{"compound": "MgSO4", "space_group": "Cmcm", "experimental value": "formation enthalpy -1284.9 kJ/mol (298 K)", "method": "r2SCAN meta-GGA", "formation energy from the elements [eV atom⁻¹]": -2.12}
{"compound": "tetragonal NaCu2P2", "space_group": "I4/mmm, No. 139", "method": "DFT (PBE)", "formation energy from the elements [eV atom⁻¹]": -0.31}
{"compound": "hexagonal CaAlSn", "space_group": "P-6m2, No. 187", "method": "r2SCAN meta-GGA", "formation energy from the elements [eV atom⁻¹]": -0.45}
{"compound": "Cu2As3P", "space_group": "P-1", "method": "r2SCAN meta-GGA", "formation energy from the elements [eV atom⁻¹]": -0.02}